According to DFT-r2SCAN, Mo$_{3}$CrRh$_{4}$ (I4/mmm, No. 139) has an E$_{form}$ of -0.1 eV atom⁻¹.

According to r2SCAN+rVV10 shifted to the HSE06 gap, NpIBr3 (Pmma) has a static refractive index n(0) of 2.11, an ε$_{∞}$ of 4.46, a n(589 nm) of 2.40, a birefringence Δn at long wavelengths of 0.394, a Δn at 589 nm of 0.723 and a direct-transition absorption onset at α = 1 × 10⁴ cm⁻¹ of 2.13 eV.

According to r2SCAN+rVV10, Ba$_{2}$Ni (P6$_{3}$mc, No. 186) has a Fermi-level DOS projected onto Ba 5d orbitals (per eV per Ba atom) of 0.44 and a Fermi-level DOS projected onto Ni 3d orbitals (per eV per Ni atom) of 0.075.

According to r2SCAN+rVV10, CsRb2PuCl5 (Immm) has a nearest-neighbour bond length d(Pu–Cl) of 2.71 Å, a nearest-neighbour bond length d(Rb–Cl) of 3.20 Å and a nearest-neighbour bond length d(Cs–Cl) of 3.81 Å.

At the DFT-r2SCAN level, NiRhIr (Imm2, No. 44) shows a real permittivity ε′ at 633 nm of -31 and an imaginary part of the dielectric constant at a wavelength of 633 nm of 35.

At the DFT-r2SCAN level, InGe2TaO8 (I-4m2) shows a mean Bader basin volume V$_{Bader}$ of In of 10.5 Å^3, a mean Bader basin volume V$_{Bader}$ of Ge of 7.9 Å^3, a mean Bader basin volume V$_{Bader}$ of Ta of 8.8 Å^3 and a mean Bader basin volume V$_{Bader}$ of O of 12.7 Å^3.

According to DFT-r2SCAN, TaMn$_{4}$Ni$_{15}$ (P4/mmm, No. 123) has a magnetic polarization J of 1.12 T and a spin polarization at the Fermi level of -38 %.

At the DFT-r2SCAN level, SrMg$_{3}$Rh (P2$_{1}$/m, No. 11) shows an average Bader charge of Sr of 1.25 e, an average Bader charge of Mg of 0.68 e and an average Bader charge of Rh of -3.30 e.